DFT results

Task: estimate the rev-vdW-DF2 result for an ordered monolayer of the carboxylic acid C7HF5O2 (R-COOH → RCOO* + ½ H2, R = pentafluorophenyl) on clean Cu(111) (molecular coverage 2.6 nm⁻², 1 per periodic cell) (remark: this kind of calculation missed its lab check; such tilts were far too large).
Answer: off-normal tilt of the molecular chains 43 degrees